DFT results

Crystal & Space group & Case & lab value & Functional & Remark & Result \\
\hline
C40 vanadium disilicide & - & - & - & GGA-PBE & - & average DOS within approximately ±0.2 eV of the Fermi level 0.592 states/eV per atom \\
PtSSe & C2 & - & - & GFN1-xTB (tight binding) & doubtful: this method may have relaxed the cell to another structure than the given one & V/N 18 Å^3/atom \\
As₂S₂Sc₂Zr & Pmmm & - & - & SevenNet-l3i5 (machine-learned potential) & - & frequency of the lowest Γ-point optical mode (negative values denote imaginary frequencies) 49.49 cm^-1 \\
Tm₄MgHgS₈ (thulium magnesium mercury sulfide) & F4̄3m & - & - & MACE-MPA-0 (machine-learned potential) & - & enthalpy of formation -1.7 eV per atom \\
CrCoF2Cl2 & Cmmm & - & - & MACE-MPA-0 (machine-learned potential) & - & K_0 59 GPa \\
B₃Ga₃N₅Sb & P3m1 & - & - & PBE+D3(BJ) & - & average DOS within approximately ±0.4 eV of the Fermi level 0.093 states/eV per atom \\
Na₂TaNbO₆ (sodium tantalum niobium oxide) & R3 & +2% biaxial strain parallel to (0001) & - & r²SCAN & doubtful & directionally averaged hole effective mass (harmonic mean) 3.434 m_0 \\
Be2Zn2SeSTe2 & P3m1 & - & - & PET-OMat-S (machine-learned potential) & - & enthalpy of formation -0.5 eV per atom \\
γ-copper(I) bromide & F4̄3m & - & hole mass = 1.4 m_e (from emission band temperature shift, exciton-electron collision emission), C11 = 43.5 GPa, C12 = 34.9 GPa & GGA-PBE & - & directionally averaged hole effective mass (harmonic mean) 0.432 m_0; G_Hill 11.67 GPa; VRH Young's modulus 32.10 GPa; elastic constant C11 51.29 GPa; elastic constant C12 38.41 GPa \\
PbSeTeZn & P3m1 & - & - & PBEsol+U+SOC & - & directionally averaged hole effective mass (harmonic mean) 0.462 m_0 \\
O₆SeSn₃ & P1̄ & - & - & LDA & - & electron band mass 0.65 m_0 \\
akimotoite (MgSiO3) & R-3 & - & C44 = 106 GPa (ilmenite, single crystal) & rigid-ion Morse (force field) & - & elastic constant C44 64.19 GPa \\
BrCs₂I & Fm3̄m & (001) biaxial strain, ε_∥ = +1.6%, ε_⊥ = 0 & - & SevenNet-0 (machine-learned potential) & - & energy relative to the unstrained structure 1.495 meV/atom; mean biaxial stress (tension positive) 0.324 GPa \\
cubic strontium titanate & - & (110) biaxial strain, ε_∥ = +2%, ε_⊥ = 0 & - & PET-OMat-S (machine-learned potential) & - & energy relative to the unstrained structure 11.88 meV/atom; mean biaxial stress (tension positive) 7.402 GPa \\
rosiaite-type NiSb2O6 & P-31m & - & - & WC & doubtful & directionally averaged hole effective mass (harmonic mean) 3.885 m_0 \\
zinc metagermanate ilmenite & - & - & - & PBE+rVV10L & - & V/N 10 Å^3/atom \\
intermetallic CoCu₅Sn₆ & P3̄m1 & +1% uniaxial strain parallel to [11̄00] & - & GGA-PBE & - & average DOS within approximately ±0.4 eV of the Fermi level 0.462 states/eV per atom; energy relative to the unstrained structure 0.386 meV/atom; uniaxial stress σ (positive in tension) 0.720 GPa \\
NaTiNBr & R3m & +2% biaxial strain in the (11-20) plane & - & GGA-PBE & - & net magnetization 0.2 μB/atom \\
Ge₂N₂O & Cc & - & - & GGA-PBEsol & - & computed electronic band gap 2.5 eV \\
TiSeTe & - & sheet, on the lattice of HfSeTe & - & GGA-PBEsol & doubtful & average DOS within approximately ±0.2 eV of the Fermi level 0.285 states/eV per atom \\
TaAs₂ (tantalum diarsenide) & C2/m & +0.8% biaxial strain parallel to (010) & - & PET-OMAD-S+D3(BJ) (machine-learned potential) & - & V/N 17 Å^3/atom \\
BN₂Ni & P6̄m2 & - & - & r²SCAN & doubtful & mean Fermi speed 3.809 10⁵ m/s \\
Ti2GaAl & Pmm2 & +3% uniaxial strain along [100], other dimensions held & - & PET-OMat-S (machine-learned potential) & - & energy relative to the unstrained structure 7.417 meV/atom; uniaxial stress σ (positive in tension) 4.749 GPa \\
AuCuO4 & Amm2 & - & - & MACE-MPA-0 (machine-learned potential) & doubtful: it relaxed to a cell whose proportions differ from the given one's by over 8%; without LO-TO splitting & highest optical phonon frequency at Γ 542 cm^-1 \\
Br₃ClHg₂ & - & two-dimensional structure & - & r²SCAN & - & IP 7.6 eV \\
MgZn₂O₃ (magnesium zinc oxide) & P3m1 & - & - & vdW-DF-cx & - & frequency of the lowest Γ-point optical mode (negative values denote imaginary frequencies) 75.18 cm^-1 \\
ZrMoN₂ (zirconium molybdenum nitride) & P3̄m1 & - & - & PET-MAD-S 1.6 (machine-learned potential) & - & V/N 11 Å^3/atom \\
LaLuO3 & P3m1 & - & - & SCAN & doubtful & directionally averaged hole effective mass (harmonic mean) 2.198 m_0 \\
Sr2PbTi3O9 & P4/mmm & at 16 GPa & - & GGA-PBE & doubtful & directionally averaged hole effective mass (harmonic mean) 1.380 m_0 \\
BaSrTi2O6 & P4mm & - & - & revPBE & doubtful & directionally averaged hole effective mass (harmonic mean) 1.181 m_0 \\
Pb₂HfRuO₆ (lead hafnium ruthenium oxide) & P4/mmm & pressure: 6 GPa & - & MACE-MPA-0 (machine-learned potential) & - & V/N 13 Å^3/atom \\
ZnTe (zinc telluride) & - & pressure: 2 GPa & ZnTe (F-43m) at ambient pressure: band gap = 2.26 eV (bulk) & RPBE & - & computed electronic band gap 1.2 eV \\